First-principles data

According to r²SCAN+rVV10, a free-standing (011) slab of polar orthorhombic (Pca21) Hf0.5Zr0.5O2 with 4 cation layers (polar axis c, Hf and Zr in alternate planes, with 3 H2O taken up on each face and 1 × (H⁺ taken off on the positive face and H⁺ added on the negative face) per 37 Å² cell) (remark: not checked against measurements) has a mean bond length of H2O bound to 1 cation (at the polarization's positive face) of 2.21 Å and a mean Bader charge of H2O bound to 1 cation (at the polarization's positive face) of 0.02 e. At the RPBE//rev-vdW-DF2 level, bond scission in Si2Cl6* yielding SiCl2SiCl3* + Cl* on hexagonal MoSi2(10-11) terminated by Si atoms shows an energy of the transition state relative to the gas-phase reactant of 1.50 eV. At the rev-vdW-DF2 level, solid C8H5F15Si (SMILES CC[Si](C(F)(F)C(F)(F)F)(C(F)(F)C(F)(F)F)C(F)(F)C(F)(F)F) (molecular crystal, space group P212121, 4 formula units per primitive cell) (remark: this method missed its lab check on differences between like compounds; this functional's sublimation energies depend on the pseudopotentials) shows a static sublimation energy (no vibrations) of 75.9 kJ/mol, a sublimation enthalpy at 298 K (estimated as the static energy minus 2RT) of 71.0 kJ/mol, an energy to separate the crystal into unrelaxed molecules of 79.3 kJ/mol and an energy change of a free molecule on relaxing from its shape in the crystal of -3.4 kJ/mol. According to ωB97X-D3(BJ), gaseous tBuI⁻ (doublet, in loosely held pieces, anion of: tert-butyl iodide) has a shortest C-H distance of 1.103 Å and a shortest C-C distance of 1.498 Å.